Simulation summary

Crystal & Space group & System & measured & Functional & K0 [GPa] \\
\hline
CdBe3SSe3 & R3m & - & - & PET-OMAD-S (machine-learned potential) & 72 \\
orthorhombic SiSn & Pmma & - & - & LDA & 65 \\
zinc-blende aluminium phosphide & F-43m & - & bulk modulus = 95 GPa & PBE+D3(BJ) & 86 \\
monoclinic Ge2O8SiSn & C2/c & - & - & MACE-MPA-0 (machine-learned potential) & 213 \\
orthorhombic AuCuSn8 & C222 & - & - & PET-OMat-S (machine-learned potential) & 47 \\
monoclinic CN2Ti2V & C2/m & C2/m ordered phase & - & PET-MAD-S 1.6 (machine-learned potential) & 270 \\
trigonal AlGa3In2P6 & P3m1 & - & - & PBEsol & 77 \\
PbSi3CGe3 & Pmm2 & - & - & GFN1-xTB (tight binding) & 82 \\